Calculated properties

| Formula | Symmetry | System | Method | Remark | Result |
|---|---|---|---|---|---|
| Zn₂YLaAs₂O₂ | No. 99 | hole carriers | r²SCAN+SOC | The undoped crystal's own electrons and holes change the coefficient by 10 μV/K or more up to 10¹⁸ per cm³ at 900 K, and the second set's often at heavier doping and lower temperature too. Those values hang on the gap, and on giving electrons and holes the same relaxation time. r2SCAN usually makes a gap too narrow. HSE06 gives these bands a gap of 1.48 eV | highest power factor normalised by the relaxation time at 300 K 14 ×10¹⁰ W/(m K² s); highest power factor normalised by the relaxation time at 600 K 38 ×10¹⁰ W/(m K² s); highest power factor normalised by the relaxation time at 900 K 62 ×10¹⁰ W/(m K² s) |
| lithium strontium phosphide Li₄SrP₂ | No. 166 | n-type conduction | r²SCAN+SOC | - | highest power factor normalised by the relaxation time at 300 K 13 ×10¹⁰ W/(m K² s); highest power factor normalised by the relaxation time at 600 K 36 ×10¹⁰ W/(m K² s); highest power factor normalised by the relaxation time at 900 K 62 ×10¹⁰ W/(m K² s) |
| MgSrBaTeO₆ | No. 216 | n-type conduction | r²SCAN+SOC | - | highest power factor normalised by the relaxation time at 300 K 2.5 ×10¹⁰ W/(m K² s); highest power factor normalised by the relaxation time at 600 K 7.0 ×10¹⁰ W/(m K² s); highest power factor normalised by the relaxation time at 900 K 13 ×10¹⁰ W/(m K² s) |
| strontium scandium tantalum sulfide Sr₂ScTaS₆ | No. 14 | hole carriers | r²SCAN+SOC | The undoped crystal's own electrons and holes change the coefficient by 10 μV/K or more up to 10¹⁸ per cm³ at 900 K, and the second set's often at heavier doping and lower temperature too. Those values hang on the gap, and on giving electrons and holes the same relaxation time. r2SCAN usually makes a gap too narrow. HSE06 gives these bands a gap of 1.62 eV | maximum S²σ/τ at 300 K for abs(S) ≥ 100 μV/K 4.7 ×10¹⁰ W/(m K² s) |
| tetragonal AuCsBr₃ perovskite | - | hole carriers | HSE06+SOC | - | highest power factor normalised by the relaxation time at 300 K 14 ×10¹⁰ W/(m K² s); highest power factor normalised by the relaxation time at 600 K 37 ×10¹⁰ W/(m K² s); highest power factor normalised by the relaxation time at 900 K 61 ×10¹⁰ W/(m K² s) |
| Al₂Rb₂Sb₂O₇ | No. 164 | n-type conduction | r²SCAN+SOC | - | highest power factor normalised by the relaxation time at 300 K 7.6 ×10¹⁰ W/(m K² s); highest power factor normalised by the relaxation time at 600 K 21 ×10¹⁰ W/(m K² s); highest power factor normalised by the relaxation time at 900 K 31 ×10¹⁰ W/(m K² s) |
| MgCu₂SiSe₂S₂ | No. 42 | n-type conduction | r²SCAN+SOC | - | highest power factor normalised by the relaxation time at 300 K 8.8 ×10¹⁰ W/(m K² s); highest power factor normalised by the relaxation time at 600 K 30 ×10¹⁰ W/(m K² s); highest power factor normalised by the relaxation time at 900 K 54 ×10¹⁰ W/(m K² s) |
| barium molybdenum oxide Ba₃MoO₆ | No. 12 | hole carriers | r²SCAN+SOC | - | maximum S²σ/τ at 300 K for abs(S) ≥ 100 μV/K 5.7 ×10¹⁰ W/(m K² s) |